Simulation summary

33R-SiC | PBE | a 3.095 Å | c-axis length 83.53 Å | crystallographic density Dx 3.171 g/cc | average nearest-neighbour interatomic distance 1.895 Å [experimental value: a = 3.08, c = 83.1 Å (33R); SiC (4-layer polytype, P63mc): density = 3.18 g/cm³ (ceramic, sintered, mixed 4H/6H, powder with 0.38 wt% O)]
Ga1 In3 O6 (R3), (0001) plane strained biaxially by -0.75% | PBEsol | a 5.339 Å | c-axis length 14.30 Å | crystallographic density Dx 7.200 g/cc | average nearest-neighbour interatomic distance 2.040 Å | shortest O–neighbor distance in the first coordination shell 1.965 Å | d_max from O to its first coordination shell 2.264 Å
Ge3 Si5 (P3m1) | PBE | a 3.927 Å | c-axis length 12.97 Å | crystallographic density Dx 3.434 g/cc | average nearest-neighbour interatomic distance 2.409 Å | shortest Ge–neighbor distance in the first coordination shell 2.414 Å | d_max from Ge to its first coordination shell 2.445 Å
Al1 Ga2 N3 (P3m1), at 3 GPa | PBE | a 3.171 Å | c-axis length 15.44 Å | crystallographic density Dx 5.150 g/cc | average nearest-neighbour interatomic distance 1.926 Å | shortest Ga–neighbor distance in the first coordination shell 1.943 Å | d_max from Ga to its first coordination shell 1.974 Å